{"compound": "cubic perovskite BaMoO3", "system": "wavelength: 633, thickness: 10", "method": "PBEsol, from the optical spectrum", "ωp,intra [eV]": 5.51}
{"compound": "Bi4GeTe7", "space_group": "P-3m1", "method": "r²SCAN+rVV10", "bulk modulus [GPa]": 32}
{"compound": "tetragonal Mg14CdZnO16", "space_group": "P4/mmm", "method": "r²SCANh", "optical dielectric constant": 3.13, "lowest optical phonon frequency at Γ [1/cm]": 124, "highest optical phonon frequency for q → 0 including the nonanalytic term [1/cm]": 722}
{"compound": "B2 NiSi", "space_group": "Pm-3m", "method": "DFT (r2SCAN)", "crystallographic density Dx [g/cc]": 6.57, "decomposition energy (negative if stable) [meV/atom]": 239, "cohesive energy [eV atom⁻¹]": 4.90, "DOS at the Fermi level [per eV per atom]": 0.21, "experiment": "NiSi (Pnma): density 5.99 g/cm³"}
{"compound": "orthorhombic CaSc2O4", "space_group": "Pnma", "system": "(302) surface", "method": "DFT (r2SCAN)", "E_surf [J m⁻²]": 1.41}
{"compound": "tetragonal Fe3Co4Si", "space_group": "I4/mmm", "method": "DFT (r2SCAN)", "rigidity modulus [GPa]": 121, "Young modulus [GPa]": 305}
{"compound": "monoclinic Mg2Si2As3P", "space_group": "C2", "method": "HSEsol", "optical dielectric constant": 8.31, "lowest optical phonon frequency at Γ [1/cm]": 89, "highest optical phonon frequency for q → 0 including the nonanalytic term [1/cm]": 496}
{"compound": "Hf3Re2Au", "space_group": "P4/mmm", "method": "the Boltzmann equation for a metal (r²SCAN, scaled by Ziman's formula, with PBEsol's spin-orbit correction)", "r2SCAN Ziman electron-phonon resistivity at 77 K, SOC-corrected where applicable [μΩ-cm]": 7.32}